DFT results

oxidation of the Si-Si bond in the silicon cluster model SiH(SiH₃)₂-SiH₃ by H₂O₂ in aqueous solution, no further explicit waters, etchant at 1 mol/L, one-step oxidation
functional: ωB97M-V/SMD//B3LYP-D4
remark: this method missed its lab check
Gibbs energy of activation at 25 °C taken as the largest increase from the reactants or any preceding minimum: 159.4 kJ/mol
log10 of the reaction rate per bond in 1/s from the Eyring equation at 25 °C with 1 M etchant: -15.1
base-10 logarithm of the second-order rate constant per bond in L/(mol·s) from the Eyring equation at 25 °C and infinite dilution: -15.1

amorphous multicomponent oxide with In, Ga and Zn cations in a mole ratio of 1:1:2, O atom (neighbours Zn at 1.89 Å (which has 4 O), Zn at 1.96 Å (4 O), In at 2.14 Å (5 O); 2.31 Å from the defect) at an O vacancy (charge +2; the missing O was bonded to 2 In and 2 Zn; nearest metals Zn at 2.3 Å, In at 2.3 Å, In at 2.3 Å, Zn at 2.8 Å and Zn at 3.2 Å), 1 eV broadening applied, energy calibrant: measured ZnO peak
functional: r2SCAN with half a core hole
remark: not checked against measurements; a learned potential made the glass
O K-edge σ_abs at peak 1 of 6: 1.03 Mb
O K-edge absorption cross section at the 2nd of 6 peaks: 0.95 Mb
peak absorption cross section σ_peak at the oxygen K edge (3rd peak out of 6): 0.84 Mb
O K-edge NEXAFS peak height (absolute cross section, 4th of 6 peaks): 0.59 Mb
O K-edge NEXAFS peak height (absolute cross section, 5th of 6 peaks): 0.62 Mb
O K-edge NEXAFS peak height (absolute cross section, 6th of 6 peaks): 0.55 Mb

Si(SiH₃)₂F-H + ClO⁻ reaction (aqueous Si-H oxidation, cluster model of Si), 3 more waters included explicitly, 1 mol dm⁻³ etchant, oxidation proceeds stepwise
functional: ωB97M-V/SMD//B3LYP-D4
remark: this method missed its lab check; only the oxidant's O transfer was searched, and its Cl transfer may be much faster
ΔE‡_elec(gas) contribution to ΔG‡ (25 °C): 66.7 kJ/mol
implicit-solvent correction to the activation free energy at 25 °C: -3.7 kJ/mol
ΔZPE term of the free-energy barrier ΔG‡ at 25 °C: -6.5 kJ/mol
thermal enthalpy component of the free energy barrier at 25 °C: -1.0 kJ/mol
activation entropy term −TΔS‡ at 25 °C: 3.3 kJ/mol

V_O in a TiN(111)/m-HfO₂(001)/TiN(111) stack, monoclinic HfO₂ region, 7.3 Å away from the last atomic plane of the electrode at interface 2, bonded to 3×Hf, 6.3×10¹³ cm⁻²
functional: LAK
remark: one site in one model; not checked against measurements
defect formation energy, EF set by the metal electrode, μ from the total energy of the O₂ molecule: 6.68 eV
E(O in the electrode on an inner N site, that N displaced towards or into the interface) − E(O at this site): 6.80 eV
ΔE(O at this site + existing V_N in electrode → O on the N site), negative if downhill: 1.98 eV
interface segregation energy of O from this site, nearer interface (negative if favourable): 1.12 eV

4H-SiC, pair made of a B atom occupying a C lattice site and a vacant C site, both on k sites of C, spin moment 1 μB in charge state 0 and 0 μB in charge state -1
functional: HSE06
remark: such values missed their lab check
PL FWHM (0 K, hole capture, initial charge -1): 0.41 eV

OH-terminated α-cristobalite SiO₂(101) with 4.9 single Si-OH groups per nm², band of the O-C stretch of CH3 bonded to O (one mode per cell) at the reacting site after the step O-HfCl3* + MeOH → O-HfCl2(OMe)* + HCl (earlier: HfCl4 binds at O-H and loses Cl as HCl), slab model with a cell area of 1.6 nm²
functional: PBEsol
remark: not checked against measurements; the product may have lower forms
infrared intensity I⊥ (per cell, field perpendicular to the surface plane): 11 km/mol

V_O near the a-ZrO₂/a-SiO₂ interface, z = 5.7 Å into a-ZrO₂ (z = 0 at interface 2), bonding neighbors: 3 Zr
functional: HSE06
remark: one site in one model; this method missed its lab check
(+1/0) charge transition level above the VBM of amorphous ZrO₂: 3.52 eV
trap level (+1/0) below EC of a-ZrO₂: 1.55 eV
(+1/0) charge transition level above the VBM of amorphous SiO₂: 4.08 eV
trap level (+1/0) below EC of a-SiO₂: 3.40 eV

initially clean Al(110) surface with F at a coverage of 2.2 × 10¹⁴ cm⁻², recoil ejection of AlF from the surface, AlF group with 7 Al–Al bonds to the solid and its Al at 1.67 Å below the outermost atom, launched as a whole along the outward normal, 0.90 nm² surface cell, T = 0 K
functional: r2SCAN molecular dynamics
remark: not checked against measurements
estimated final outward KE of escaped AlF following a recoil of 2.483 eV: 0.01 eV
estimated final outward KE of escaped AlF following a recoil of 2.62 eV: 0.14 eV
estimated final outward KE of escaped AlF following a recoil of 3.468 eV: 1.03 eV

Ta at the Σ13 symmetric tilt grain boundary of fcc Cu with boundary plane (320) and tilt axis [001], one solute per 0.69 nm² of boundary area
functional: r2SCAN
remark: not checked against measurements
free-surface segregation energy, ΔE_seg^FS, relative to substitutional solute in bulk Cu, for the lowest-energy site on either fracture surface (negative = segregation favored): -0.38 eV

Ti2AlN (P63/mmc), MAX-phase structure, in shear on (10-10) along [-12-10], other stresses relaxed
functional: RPBE
shear force per unit deformed area at 1.4% shear strain: 1.63 GPa
shear force per unit deformed area at 3.5% shear strain: 4.05 GPa
shear force per unit deformed area at 7% shear strain: 7.80 GPa
shear force per unit deformed area at 10.5% shear strain: 11.1 GPa
shear force per unit deformed area at 14% shear strain: 14.2 GPa
shear force per unit deformed area at 17.5% shear strain: 17.0 GPa

the aqueous equilibrium [Ce(C2HO4)(H2O)8]³⁺ ⇌ [Ce(C2O4)(H2O)6]²⁺ + 2 H2O + H⁺, ligand, in any protonation state: oxalate
functional: PBE0-D3(BJ)/SMD//B3LYP-D4 with 12 explicit outer waters
remark: the same calculation in ωB97M-V/SMD missed its lab check; the method's mean absolute error on like measurements is 2.2 log units
pK_a at 25 °C: -10.9

amorphous In-Ga mixed oxide with a molar In-to-Ga ratio of 1:2, Ga atom (bonded to 5 O at 1.83 to 2.11 Å), undefected host, quenched structure no. 6
functional: r2SCAN
remark: such values missed their lab check; a learned potential made the glass
NQCC C_Q for Ga-71: -26.0 MHz
asymmetry ηQ of the quadrupole coupling tensor: 0.68